Computed values

With r2SCAN meta-GGA, we obtain for Y2RuNi (space group P4/mmm, No. 123) an electronic density of states near the Fermi level (within about 0.4 eV) of 0.446 states/eV per atom.